* O vacancy next to 2 substitutional Y on 2 Hf sites near the amorphous SiO2/monoclinic HfO2(001) interface, z = 0.7 Å into m-HfO2, with z = 0 at interface 1: HSE06 (remark: one site in one model; one charge is only metastable; this method missed its lab check) transition level above valence band of monoclinic HfO2 (-1/-2) 5.87 eV